Simulation summary

formula, case, functional, remark, orders of magnitude by which uptake on W(110) is faster than on TiO2 at 150 °C
bare W(110) vs. a-TiO2 (4.1 OH/nm²), "initial uptake of tetrakis(dimethylamido)hafnium after the inhibitor trimethoxy(propyl)silane (100 Pa; a layer with a one-molecule gap in each cell wherever it stays), 10 Pa precursor partial pressure", transition-state theory on r2SCAN+rVV10 (no better than guessing on published processes), "this method missed its lab check on sticking probabilities; first steps on ideal surfaces, not a film's selectivity; one patch of a glass that a learned potential made; this approach missed its lab check on selectivity; uptake on TiO2 is rough", 0.2